First-principles data

Compound, Symmetry, Theory, Remark, ΔH_mix relative to Ti3RhPt2 (P4/mmm) and Ti3CuPt2 (P4/mmm) [meV atom⁻¹]
Ti6CuRhPt4, #139, BLYP, doubtful: it includes the strain energy of another functional's geometry, -5.513